Simulation summary

compound	symmetry	method	result	lab value
Ba2SnO4	Pbam	DFT (PBE)	ρ_calc 6.261 g cm⁻³; average nearest-neighbor distance ⟨d_NN⟩ 2.280 angstrom; lattice constant a 6.493 angstrom; lattice parameter b 10.67 angstrom; lattice parameter c 3.502 angstrom; average distance d_avg from Sn to the 6 nearest atoms 2.187 angstrom	Ba2SnO4 (I4/mmm): density 6.4 g/cm³ (nanostructure, experimental, nanocrystalline powder, hydrostatic in toluene)
ordered In₀.₅Al₀.₅As₀.₂₅P₀.₂₅Sb₀.₅	Pm	DFT (PBE)	ρ_calc 4.523 g cm⁻³; average nearest-neighbor distance ⟨d_NN⟩ 2.537 angstrom; average distance d_avg from As to the 4 nearest atoms 2.630 angstrom; average distance d_avg from P to the 4 nearest atoms 2.569 angstrom	-
HfSi2GeO8	P-1	DFT (PBE)	ρ_calc 6.250 g cm⁻³; average nearest-neighbor distance ⟨d_NN⟩ 1.832 angstrom; lattice constant a 4.482 angstrom; lattice parameter b 5.283 angstrom; lattice parameter c 5.287 angstrom; average distance d_avg from Hf to the 6 nearest atoms 2.066 angstrom	-
TeSe5	P1	DFT (PBEsol)	ρ_calc 5.755 g cm⁻³; average nearest-neighbor distance ⟨d_NN⟩ 2.488 angstrom; lattice constant a 4.076 angstrom; lattice parameter b 6.628 angstrom; lattice parameter c 6.651 angstrom; average distance d_avg from Te to the 2 nearest atoms 2.632 angstrom	-
ordered ZrBr₁.₅Cl₂.₅	P1	PBE+D3(BJ)	ρ_calc 3.393 g cm⁻³; average nearest-neighbor distance ⟨d_NN⟩ 2.440 angstrom; lattice constant a 6.298 angstrom; lattice parameter b 6.469 angstrom; lattice parameter c 7.594 angstrom; average distance from Cl to the nearest atom 2.431 angstrom	-
La4TeS3O4	Cm	DFT (PBE)	ρ_calc 5.634 g cm⁻³; average nearest-neighbor distance ⟨d_NN⟩ 2.354 angstrom; lattice constant a 6.037 angstrom; lattice parameter b 13.59 angstrom; lattice parameter c 6.061 angstrom; conventional unit cell angle β 90.16 deg	-
InTl₃Cs₄I₈	P-3m1	DFT (PBE)	ρ_calc 4.512 g cm⁻³; average nearest-neighbor distance ⟨d_NN⟩ 3.675 angstrom; lattice constant a 10.36 angstrom; lattice parameter c 9.002 angstrom; average distance d_avg from Tl to the 6 nearest atoms 3.615 angstrom; average distance d_avg from In to the 6 nearest atoms 3.602 angstrom	-
CaCdZn2O4	Amm2	DFT (PBEsol)	ρ_calc 4.874 g cm⁻³; average nearest-neighbor distance ⟨d_NN⟩ 2.028 angstrom; lattice constant a 3.437 angstrom; lattice parameter b 7.930 angstrom; lattice parameter c 8.681 angstrom; average distance d_avg from Cd to the 4 nearest atoms 2.202 angstrom	-
ordered Sn₀.₅Si₀.₅	I-4m2	DFT (PBEsol)	ρ_calc 4.580 g cm⁻³; average nearest-neighbor distance ⟨d_NN⟩ 2.540 angstrom; lattice constant a 4.208 angstrom; lattice parameter c 18.03 angstrom; average distance d_avg from Si to the 4 nearest atoms 2.489 angstrom	-
ordered LiZn₀.₂₅Cd₀.₇₅As	P-43m	DFT (PBE)	ρ_calc 4.992 g cm⁻³; average nearest-neighbor distance ⟨d_NN⟩ 2.669 angstrom; lattice constant a 6.239 angstrom; average distance d_avg from Cd to the 4 nearest atoms 2.736 angstrom; average distance d_avg from Zn to the 4 nearest atoms 2.602 angstrom	-
L12 Cu₃Al	-	DFT (PBEsol)	ρ_calc 7.519 g cm⁻³; average nearest-neighbor distance ⟨d_NN⟩ 2.571 angstrom; lattice constant a 3.636 angstrom; average distance d_avg from Al to the 12 nearest atoms 2.571 angstrom; average distance d_avg from Cu to the 12 nearest atoms 2.571 angstrom	-
ordered AlSb₀.₂₅P₀.₂₅As₀.₅	Pm	DFT (PBEsol)	ρ_calc 3.594 g cm⁻³; average nearest-neighbor distance ⟨d_NN⟩ 2.447 angstrom; lattice constant a 5.735 angstrom; lattice parameter b 4.063 angstrom; lattice parameter c 8.141 angstrom; conventional unit cell angle β 90.02 deg	-
GaPtLa	P-62m	r2SCAN meta-GGA	ρ_calc 10.31 g cm⁻³; average nearest-neighbor distance ⟨d_NN⟩ 2.849 angstrom; lattice constant a 7.343 angstrom; lattice parameter c 4.178 angstrom; average distance d_avg from Ga to the 12 nearest atoms 3.100 angstrom	-
Hg3ZnCdSeTe4	Cm	r2SCAN meta-GGA	ρ_calc 6.949 g cm⁻³; average nearest-neighbor distance ⟨d_NN⟩ 2.703 angstrom; lattice constant a 23.47 angstrom; lattice parameter b 4.524 angstrom; lattice parameter c 6.401 angstrom; conventional unit cell angle β 105.7 deg	-
ordered Sn₀.₅Si₀.₅O₂	C222₁	DFT (PBEsol)	ρ_calc 3.613 g cm⁻³; average nearest-neighbor distance ⟨d_NN⟩ 1.693 angstrom; lattice constant a 7.192 angstrom; lattice parameter b 7.211 angstrom; lattice parameter c 7.472 angstrom; average distance d_avg from Sn to the 4 nearest atoms 1.940 angstrom	-
La₂S₂Te	Fmmm	DFT (PBEsol)	ρ_calc 5.380 g cm⁻³; average nearest-neighbor distance ⟨d_NN⟩ 2.951 angstrom; average distance d_avg from S to the 4 nearest atoms 2.749 angstrom	-
ordered Hf₀.₅Zr₀.₅SiO₄	I-4	DFT (PBE)	ρ_calc 6.297 g cm⁻³; average nearest-neighbor distance ⟨d_NN⟩ 1.746 angstrom; lattice constant a 4.759 angstrom; lattice parameter c 10.57 angstrom; average distance d_avg from Si to the 4 nearest atoms 1.667 angstrom	-
ordered In₀.₅Ga₀.₅AlO₃	R3	DFT (PBEsol)	ρ_calc 5.654 g cm⁻³; average nearest-neighbor distance ⟨d_NN⟩ 1.922 angstrom; lattice constant a 5.035 angstrom; lattice parameter c 13.43 angstrom; average distance d_avg from Ga to the 6 nearest atoms 2.009 angstrom; average distance d_avg from In to the 6 nearest atoms 2.172 angstrom	-
ThYN₂	P4/mmm	r2SCAN meta-GGA	ρ_calc 8.993 g cm⁻³; average nearest-neighbor distance ⟨d_NN⟩ 2.511 angstrom; average distance d_avg from Th to the 6 nearest atoms 2.526 angstrom; average distance d_avg from Y to the 6 nearest atoms 2.526 angstrom	-
AlScO₃	R-3c	DFT (PBE)	ρ_calc 4.108 g cm⁻³; average nearest-neighbor distance ⟨d_NN⟩ 1.929 angstrom; lattice constant a 5.161 angstrom; lattice parameter c 12.61 angstrom; average distance d_avg from Sc to the 3 nearest atoms 2.035 angstrom	AlScO3 (perovskite, Pnma): density 4.28 g/cm³
TiZrPbSnO₆	Pmm2	DFT (PBEsol)	ρ_calc 6.879 g cm⁻³; average nearest-neighbor distance ⟨d_NN⟩ 2.013 angstrom; lattice constant a 5.586 angstrom; lattice parameter b 5.597 angstrom; lattice parameter c 4.331 angstrom; average distance d_avg from Pb to the 8 nearest atoms 2.681 angstrom	-
ordered PbHf₀.₅Ti₀.₅O₃	Amm2	DFT (PBE)	ρ_calc 8.793 g cm⁻³; average nearest-neighbor distance ⟨d_NN⟩ 2.046 angstrom; average distance d_avg from Hf to the 5 nearest atoms 2.053 angstrom	-
Hf2ZrSTe4Se	Cm	r²SCAN+D3(BJ)	ρ_calc 6.804 g cm⁻³; average nearest-neighbor distance ⟨d_NN⟩ 2.708 angstrom; lattice constant a 20.13 angstrom; lattice parameter b 3.888 angstrom; lattice parameter c 6.675 angstrom; conventional unit cell angle β 91.39 deg	-
SnMg₃Si₂N₆	P31m	DFT (PBE)	ρ_calc 3.830 g cm⁻³; average nearest-neighbor distance ⟨d_NN⟩ 1.854 angstrom; lattice constant a 5.562 angstrom; lattice parameter c 5.370 angstrom; average distance d_avg from Sn to the 4 nearest atoms 2.186 angstrom; average distance d_avg from Si to the 4 nearest atoms 1.818 angstrom	-